Simulation summary

InGaAl2Sb4 (P1, no. 1) (Cm chemical order, 54% hetero-pairs) was studied in PET-OMAD-S+D3(BJ) (machine-learned potential), where its energy relative to the Cm ordering with 46% unlike pairs equals 1.766 meV/atom.

Within AM05, In4NPAs2 (P1) (P1 order with 50% unlike pairs) is found to have an energy relative to the Cm ordering with 46% unlike pairs of -8.755 meV/atom.

Ga4PAsSb2 (P1, no. 1) (P1 chemical order, 58% hetero-pairs) was studied in DFT-LDA, where its energy relative to the Cm ordering with 46% unlike pairs equals -15.08 meV/atom.